Simulation summary

Calculations on Zr6CoPd (I4/mmm) with DFT-r2SCAN yield a mean atoms-in-molecules (AIM) basin volume for Zr of 19.8 Å3, a mean atoms-in-molecules (AIM) basin volume for Co of 19.8 Å3 and a mean atoms-in-molecules (AIM) basin volume for Pd of 23.3 Å3.
With DFT-r2SCAN, we obtain for tetragonal Ge3Ir4La2Zr (P-4m2) an incompressibility of 155 GPa.
Calculations on orthorhombic Ni8SbSn2 (Immm) with DFT-r2SCAN yield a free-carrier plasma energy without interband screening of 4.29 eV, a lowest principal unscreened plasma frequency of 3.64 eV, a lowest plasmon frequency of 16.50 eV, a localised surface plasmon Q factor (−ε_1/ε_2) for 633 nm light of 0.50, a solar energy absorption of an opaque layer of 38 % and a VLT (10 nm film) of 33 %.
Calculations on tetragonal Ag5Ca4Mg (P4/mmm) with DFT-r2SCAN yield a Ca 3d partial density of states at the Fermi level per eV per Ca atom of 0.73 and an Ag 4d partial density of states at the Fermi level per eV per Ag atom of 0.029.
Calculations on cubic Al3Cr (Pm-3m) with DFT-r2SCAN yield a magnetic moment per atom of 0.73 Bohr magnetons per atom.
With DFT-r2SCAN, we obtain for cubic AgBa4O12Sb3 (Im-3m) a formation enthalpy of -2.19 eV/atom.
With DFT-r2SCAN, we obtain for K4PbNp3O12 (Im-3m) a first-neighbor distance r(Np–O) of 1.91 Å, a first-neighbor distance r(Pb–O) of 2.42 Å and a first-neighbor distance r(K–O) of 3.06 Å.
With r2SCAN+rVV10, we obtain for orthorhombic CaCdNa2Sb2 (Pmc2_1) a mean atoms-in-molecules (AIM) basin volume for Na of 10.7 Å3, a mean atoms-in-molecules (AIM) basin volume for Ca of 15.6 Å3, a mean atoms-in-molecules (AIM) basin volume for Cd of 25.7 Å3 and a mean atoms-in-molecules (AIM) basin volume for Sb of 51.1 Å3.
With DFT-r2SCAN, we obtain for MgPd2Pt5 (I4/mmm) a 400–700 nm absorption cross section per volume of a sphere in water in the small-particle limit of 12 μm²/μm³ and a 700–1350 nm absorption cross section per volume of a sphere in water in the small-particle limit of 2.7 μm²/μm³.
Calculations on monoclinic Cl2F3HRb6 (C2/m) with r2SCAN+rVV10 shifted to the HSE06 gap yield an absorption threshold for vertical transitions at α = 1 μm⁻¹ of 5.08 eV, a calculated absorption edge offset above E_g of 0.35 eV, an absorption threshold for vertical transitions at α = 10 μm⁻¹ of 5.18 eV, an α at 589 nm (direct transitions only) of 0.00 per μm and an ideal solar cell efficiency for a 0.5 μm thick absorber with direct absorption only of 0.0 %.
With DFT-HSE06, we obtain for rhombohedral C21H21OP (R3) a calculated min. direct gap of 5.04 eV and a calculated energy gap including spin-orbit interaction of 5.02 eV.
Calculations on AcCrOSe2 (C2/m) with DFT-r2SCAN yield an electron occupation of the 2p subshell per oxygen atom of 4.7, an occupied O 2p band center relative to the Fermi level of -3.98 eV, an electron occupation of the 4p subshell per selenium atom of 4.5 and an occupied Se 4p band center relative to the Fermi level of -2.93 eV.
With DFT-HSE06, we obtain for tetragonal As4CdSi2Zn (I-4) a calculated min. direct gap of 1.69 eV and a calculated energy gap including spin-orbit interaction of 1.63 eV.
With DFT-r2SCAN, we obtain for orthorhombic Ga2La5Pd (Pbam) an electron occupation of the 5d subshell per lanthanum atom of 2.1, an occupied La 5d band center relative to the Fermi level of -1.40 eV, an electron occupation of the 4f subshell per lanthanum atom of 0.1, an occupied La 4f band center relative to the Fermi level of -1.15 eV, an electron occupation of the 4d subshell per palladium atom of 9.1 and an occupied Pd 4d band center relative to the Fermi level of -3.78 eV.
With DFT-r2SCAN, we obtain for monoclinic AmFr4O5 (C2) a spacing between the uppermost valence band and the next one of like spin of 0.23 eV.
Calculations on Ti2V4Si3C3 (C2/c) with DFT-r2SCAN yield a CIELAB lightness L* of 74, a colour parameter a* of -2, a color parameter b* of 5 and a CIELAB chroma of 6.
With r2SCAN+rVV10, we obtain for monoclinic C10H10CuN4O6 (P2_1/c) a hull distance of 250 meV/atom, a cohesive energy of 4.92 eV/atom and a theoretical density of 2.05 g/cm³.
With DFT-r2SCAN, we obtain for monoclinic CaHf4O12Sr3 (Pm) an incompressibility of 167 GPa.
With DFT-r2SCAN, we obtain for orthorhombic Au3La3Zn8 (Immm) a Fermi-level density of states g(E_F) in the presence of SOC of 0.50 per eV per atom.
With r2SCAN+rVV10, we obtain for triclinic Br2Zr (P-1) a mean atoms-in-molecules (AIM) charge on Zr of 1.30 e and a mean atoms-in-molecules (AIM) charge on Br of -0.65 e.
With DFT-r2SCAN, we obtain for Y3RuO6 (R-3) a μ_0M of 0.090 T.
Calculations on tetragonal Ni5WZn4 (P4/mmm) with DFT-r2SCAN yield an ε″ (interband, 0.5 eV) of 83, an ε″ (interband, 0.75 eV) of 69, an ε″ (interband, 1 eV) of 32, an ε″ (interband, 1.25 eV) of 27, an ε″ (interband, 1.5 eV) of 23 and an ε″ (interband, 2 eV) of 18.
With r2SCAN+rVV10, we obtain for monoclinic P2RbS7Sc (C2) a density of states effective mass for electrons of 1.6 m₀, an effective density of states in the conduction band at 300 K of 5.2e+19 cm^-3, an energy of the next conduction band above the lowest one of 0.39 eV, a hole effective mass of 2.2 m₀, a hole DOS effective mass of 2.6 m₀ and a hole effective density of states (Nv) at 300 K of 1.1e+20 cm^-3.
Calculations on orthorhombic OSSrZn (Cmcm) with r2SCAN shifted to the HSE06 gap yield an absorption threshold for vertical transitions at α = 1 μm⁻¹ of 3.88 eV, a calculated absorption edge offset above E_g of 0.26 eV, an absorption threshold for vertical transitions at α = 10 μm⁻¹ of 4.89 eV, an α at 589 nm (direct transitions only) of 0.00 per μm and an ideal solar cell efficiency for a 0.5 μm thick absorber with direct absorption only of 0.4 %.
With r2SCAN+rVV10 shifted to the HSE06 gap, we obtain for Cs2Cd3Te4 (Ibam) a static refractive index n(0) of 2.44, an electronic contribution to the dielectric constant of 5.97, a n at 589 nm of 2.68, an optical birefringence (λ → ∞) of 0.013, a birefringence at 589 nm of 0.006 and an absorption threshold for vertical transitions at α = 1 μm⁻¹ of 2.61 eV.
Calculations on monoclinic Li4Mn3NiO16P4 (Pm) with r2SCAN+U yield a density of states effective mass for electrons of 9.0 m₀, an effective density of states in the conduction band at 300 K of 6.8e+20 cm^-3, a CB1–CB2 separation within the CBM spin channel of 0.19 eV, a ΔE from CBM to opposite-spin CBM of 1.33 eV, a hole effective mass of 8.5 m₀ and a hole DOS effective mass of 5.9 m₀.
Calculations on orthorhombic CrO3Tm with r2SCAN+U yield an average electron effective mass of 1.40 m₀.
Calculations on monoclinic Ac3O10Os2 (C2/m) with DFT-r2SCAN yield a magnetic moment per atom of 0.00 Bohr magnetons per atom.
Calculations on tetragonal O3SrV (I4/mcm) with r2SCAN+U yield a bulk/shear modulus ratio of 1.84, a v_l of 7.50 km s⁻¹, a transverse acoustic velocity of 4.21 km s⁻¹, an average sound velocity of 4.69 km s⁻¹, a Debye characteristic temperature of 618 K and a κ_L,min of 1.7 W m⁻¹ K⁻¹.
With DFT-r2SCAN, we obtain for tetragonal Ni4TiZn5 (P4/mmm) a calculated band-gap energy of 0.00 eV.
Calculations on monoclinic C6H8NO3P (P2_1) with r2SCAN+rVV10 shifted to the HSE06 gap yield a static refractive index n(0) of 1.71, an electronic contribution to the dielectric constant of 2.93, a n at 589 nm of 1.75, an optical birefringence (λ → ∞) of 0.230, a birefringence at 589 nm of 0.259 and a V_d of 29.
Calculations on tetragonal InNi2U2 (P4/mbm) with DFT-r2SCAN yield a magnitude of the U spin magnetic moment with spin-orbit coupling of 1.78 μB.